DFT results

- HZO (space group Pc), O-site N, polar orthorhombic phase, alternating Hf/Zr (001) layers, charge state +1, O site coordinated by 2 Hf (2.04–2.13 Å) and 1 Zr (2.17 Å): r²SCAN (remark: such values missed their lab check, which had only other elements) initial-state Zr 3d core-level binding energy shift relative to the pristine crystal for an atom 2.3 Å from the defect center 0.12 eV, initial-state Zr 3d core-level binding energy shift relative to the pristine crystal for an atom 2.9 Å from the defect center 0.03 eV
- monoclinic zirconium oxide (space group P2_1/c), defect pair of Zr-site Ge and interstitial O, defect charge 0, O site with CN = 4, host d(O–Zr) = 2.15–2.27 Å: r²SCAN (remark: such values missed their lab check, which had only other elements) initial-state Zr 3d ΔBE referenced to the defect-free host (1 atom, distance to defect center 3.1 Å, algebraic minimum over 2 nonequivalent sites at that distance) -0.15 eV, initial-state Zr 3d core-level binding energy shift relative to the pristine crystal for an atom 3.1 Å from the defect center (higher value of 2 inequivalent site types at that distance) -0.03 eV, initial-state Zr 3d core-level binding energy shift relative to the pristine crystal for an atom 3.7 Å from the defect center -0.25 eV, initial-state Zr 3d core-level binding energy shift relative to the pristine crystal for an atom 3.9 Å from the defect center -0.08 eV, initial-state Zr 3d core-level binding energy shift relative to the pristine crystal for an atom 4.0 Å from the defect center 0.08 eV
- ZrSiO4 (space group I41/amd), vacancy of O, charge +2: r²SCAN (remark: such values missed their lab check, which had only other elements) initial-state Zr 3d core-level binding energy shift relative to the pristine crystal for an atom 2.3 Å from the defect center 0.76 eV, initial-state Zr 3d core-level binding energy shift relative to the pristine crystal for an atom 2.4 Å from the defect center 0.76 eV